DFT results

## MgZnO2 (space group P-6m2, hexagonal), (10-10)-plane biaxial strain: -1%
PET-OMAD-S (machine-learned potential) results
energy relative to the unstrained cell: 1.167 meV/atom
mean in-plane stress, positive in tension: -1.671 GPa

## Ca2Ti2MnO8 (space group C2/m), +2% biaxial strain in the (001) plane, other dimensions held
PET-OMat-S (machine-learned potential) results
energy relative to the unstrained cell: 8.108 meV/atom
mean in-plane stress, positive in tension: 5.027 GPa